DFT results

Q: What does the study of doping limits (r²SCAN+rVV10, against HSE06's band edges) give for N4S4O2 (P21/c)?
A: The n-type doping limit below the conduction band minimum is 0.29 eV and the p-type pinning energy relative to the VBM is 0.94 eV.

Task: estimate the HSE result for rhombohedral NaMg4P3 (R-3m, No. 166).
Answer: calculated smallest valence-to-conduction band separation at the same k-point 2.32 eV

Q: What does r²SCAN give for orthorhombic Mg3Cu3Ga8 (Immm, No. 71)?
A: The B0 is 78 GPa.

Task: estimate the optB86b-vdW result for TlNbOI4 (C2).
Answer: mean atomic volume 32.0 A^3/atom

Q: What does r²SCAN give for orthorhombic La2CuInS5 (Pnma, No. 62)?
A: The magnetic moment is 0.00 μ_B/atom.

Task: estimate the r²SCAN+rVV10 result for rhombohedral molybdenum trifluoride (R-3c, No. 167).
Answer: crystal density 4.72 g/cc, E_compound − E_competing phases -116 meV per atom and cohesive energy of the solid 4.77 eV per atom
In experiments on it, the density is 4.5 g/cm³ (VF3 type, rhombohedral, powder, X-ray).

Task: estimate the an optimally tuned hybrid (PBE-based) result for monoclinic CdZn2Te3 (Cc, No. 9).
Answer: tuned fraction of short-range exact exchange 34.4 % and spread of the WF selected for tuning 3.41 Å²

Q: What does r²SCAN give for tetragonal Ba6Ga2O8(O2) (I4/m, No. 87)?
A: The electron self-trapping energy is 1.53 eV and the energy of the self-trapped electron level below the conduction band edge is 3.19 eV.

Q: What does r²SCAN+rVV10 give for tetragonal Na2CdSnSe4 (I-42m, No. 121)?
A: The crystal density is 4.09 g/cc and the cohesive energy of the solid is 3.06 eV per atom.

Q: What does r²SCAN give for triclinic TbCuW2O8 (P-1, No. 2) (remark: 4f levels left out)?
A: The calculated bandgap is 1.53 eV.

Q: What does r²SCAN give for orthorhombic RuGe2 (Cmce, No. 64)?
A: The Wulff-shape surface energy Σγ_hkl A_hkl/ΣA_hkl is 1.07 J/m^2, the surface area fraction of the dominant form on the equilibrium crystal shape is 47 %, the ECS flatness is 1.05, the elongation of the equilibrium crystal habit is 1.05, the sphericity of the Wulff shape is 0.88 and the E_f of a 5 nm nanoparticle is -0.006 eV per atom.

Task: estimate the r²SCAN result for the monoclinic ZrNi3Si2 (100) surface (C2/m, No. 12) (remark: on the first side of (100), with the saddle 0.78 eV below the gas).
Answer: activation barrier Ea for dissociative adsorption of H2O(g) calculated with the r2SCAN functional 0.00 eV

Q: What does r²SCAN give for monoclinic Sc5HfO2N4 (C2/m, No. 12)?
A: The mean atomic volume is 11.3 A^3/atom.

Task: estimate the HSE result for Ba4Nb2O9 (P321).
Answer: mean atomic volume 17.2 A^3/atom

Task: estimate the r²SCAN+rVV10 result for orthorhombic RuSi2 (Cmce, No. 64).
Answer: B0 205 GPa

Task: estimate the r²SCAN result for monoclinic CuBe35Se36 (Cm, No. 8).
Answer: mean atomic volume 18.2 A^3/atom

Task: estimate the r²SCAN result for orthorhombic yttrium chromite.
Answer: elastic shear modulus 106 GPa and Young's modulus E 271 GPa

Q: What does HSE06+D3 give for monoclinic hafnium triselenide (P21/m, No. 11)?
A: The mean atomic volume is 22.3 A^3/atom.

Task: estimate the r²SCAN result for Heusler LuPd2In.
Answer: crystal density 11.29 g/cc, E_compound − E_competing phases -46 meV per atom, cohesive energy of the solid 4.62 eV per atom and electronic density of states at the Fermi level N(EF) 0.43 per eV per atom

Task: estimate the r²SCAN result for monoclinic Sc4Te4Se (C2/m, No. 12).
Answer: elastic shear modulus 36 GPa and Young's modulus E 87 GPa

Q: What does r²SCAN+rVV10 give for orthorhombic Sc3MgAl (Cmcm, No. 63)?
A: The elastic shear modulus is 42 GPa and the Young's modulus E is 103 GPa.

Q: What does r²SCAN give for Mg2HgZnS4 (I-42m)?
A: The energy of the next band above the CBM at the same k-point, relative to the CBM is 1.86 eV, the smallest energy separation to the next band among states near the valence band maximum is 0.00 eV, the mh* along the lightest direction is 0.98 m_0, the hole effective mass in the heaviest direction is 1.33 m_0, the splitting between the spin-up and spin-down valence band maxima is 0.00 eV and the energy separation between the highest and second-highest valence bands at the VBM k-point is 0.00 eV.

Task: estimate the r²SCAN result for Mn2Fe3Al3 (Cm).
Answer: elastic shear modulus 62 GPa and Young's modulus E 157 GPa

Q: What does r²SCAN give for Sc3IrO (Cmcm)?
A: The elastic shear modulus is 55 GPa and the Young's modulus E is 146 GPa.